HfTi3Cu2 (P4mm), neutral Ti vacancy (12-fold site), 24-atom cell, from the pure elements by OFR2 (remark: doubtful: it includes the strain energy of another functional's geometry) -> ΔEf 3.0 eV